{"compound": "amorphous SiO₂ surface bearing 4.1 OH groups per nm²", "system": "reaction [C2H3O2]* + CoCp(CO)2 → [C2H3O2]Co(C5H5)(CO)* + CO (CoCp(CO)2 = dicarbonyl(cyclopentadienyl)cobalt) at a full inhibitor layer of acetic acid (bound by AcOH + OH* → C2H3O2* + H2O; 3.4 per nm²), 1.45 nm² supercell", "method": "r2SCAN+rVV10", "remark": "not checked against measurements; an unconfirmed saddle; one patch of a glass that a learned potential made; the slab has a lower form", "apparent activation energy relative to the separated reactants [eV]": 1.26, "energy barrier with respect to the adsorbed state [eV]": 1.95}
{"compound": "bare (110) face of tungsten", "system": "reaction MoO2(acac)2 → C10H13MoO6* + H* (by C-H scission; MoO2(acac)2 = bis(acetylacetonato)dioxomolybdenum) at a full inhibitor layer of acetylacetone (enol) (bound by Hacac → C5H7O2* + ½ H2; 2.7 per nm²), less one molecule per cell,, 1.48 nm² supercell", "method": "optB88-vdW//r2SCAN+rVV10", "remark": "not checked against measurements", "apparent activation energy relative to the separated reactants [eV]": -3.77, "energy barrier with respect to the adsorbed state [eV]": 0.49, "shift of the transition-state energy by the inhibitor, inhibited less uninhibited surface, each at its best site [eV]": 1.41, "reaction energy to the adsorbed products, relative to the separated reactants [eV]": -4.32}
{"compound": "bare (111) face of copper", "system": "reaction HfCl4 → HfCl3* + Cl* at a full inhibitor layer of butylsilane (bound by SiH3(nBu) → SiC4H11* + ½ H2; 6.1 per nm²), 1.48 nm² supercell, gas pressure 10 Pa", "method": "transition-state theory on r2SCAN+rVV10", "remark": "not checked against measurements; a surface atom is drawn up, over an unknown barrier; from a constrained structure, not a true saddle; the final products' energy is unknown; with estimated vibrations", "log10 of the site-normalized net reaction rate in s⁻¹ at 150 °C, with competing channels neglected": -56.5, "log10 of the site-normalized net reaction rate in s⁻¹ at 250 °C, with competing channels neglected": -45.7, "log10 of the site-normalized net reaction rate in s⁻¹ at 350 °C, with competing channels neglected": -38.3}
{"compound": "a-HfO₂ (6.7 OH/nm²) bearing O-MoOF₃* from O-H* + MoOF₄ → O-MoOF₃* + HF", "system": "H2 adsorbed, 1.19 nm² supercell", "method": "transition-state theory on ωB97M-V//r2SCAN+rVV10", "remark": "not checked against measurements; one patch of a glass that a learned potential made; the precursor's own reaction is doubtful", "log10 k_des (k_des in s⁻¹) for desorption of the intact molecule at 250 °C": 13.0, "log10 k_des (k_des in s⁻¹) for desorption of the intact molecule at 350 °C": 13.0, "log10 k_des (k_des in s⁻¹) for desorption of the intact molecule at 450 °C": 13.0}
{"compound": "TiN(111) capped by 1 ML O in the next-layer N positions, with one in three O bearing H", "system": "reaction O-[C6H11]* + Hf(NMe2)4 → O-Hf(NMe2)3* + [C6H11]NMe2 (Hf(NMe2)4 = tetrakis(dimethylamido)hafnium) at a full inhibitor layer of 3-hexyne (bound by hexyne + H* → C6H11*; 3.1 per nm²), less one molecule per cell,, 1.62 nm² supercell, gas pressure 10 Pa", "method": "transition-state theory on r2SCAN+rVV10", "remark": "not checked against measurements; a surface atom is drawn up, over an unknown barrier; from a constrained structure, not a true saddle; other bonds change too; with estimated vibrations", "lg(A/s⁻¹) for the forward reaction of the adsorbed reactant, T = 250 °C": 9.9, "log10 of the first-order rate constant for reaction of the adsorbed species, in s⁻¹, at 250 °C": -22.4}
{"compound": "bare (0001) face of ruthenium", "system": "reaction Ru(tmm)(CO)3 → Ru(tmm)(CO)2* + CO* (Ru(tmm)(CO)3 = tricarbonyl(trimethylenemethane)ruthenium) at a full inhibitor layer of (3-aminopropyl)triethoxysilane (bound by APTES → SiC9H22NO3* + ½ H2; 1.3 per nm²), 1.57 nm² supercell", "method": "r2SCAN+rVV10", "remark": "the inhibitors move aside, over an unknown barrier", "shorter reacting Ru–C bond distance at the saddle point [angstrom]": 1.88, "longer reacting Ru–C bond distance at the saddle point [angstrom]": 3.15, "reacting ruthenium–ruthenium internuclear distance in the activated complex [angstrom]": 2.86}
{"compound": "bare (110) face of molybdenum", "system": "dicarbonyl(cyclopentadienyl)cobalt adsorbed, 1.12 nm² supercell, gas pressure 10 Pa", "method": "transition-state theory on optB88-vdW//r2SCAN+rVV10", "remark": "not checked against measurements; a structure isn't fully relaxed; the adsorbed molecule has a nearly broken bond", "log10 of the equilibrium site occupancy (fraction of sites) by the intact molecule at 250 °C, neglecting reactions": 0.0}